{"compound": "triclinic Ti3ZrMg4O12", "space_group": "P-1", "method": "GGA-PBEsol", "remark": "doubtful: the cell and its end members may not have kept one structure", "mixing energy relative to MgTiO3 and MgZrO3 in the Pnma structure [meV per atom]": 9.998}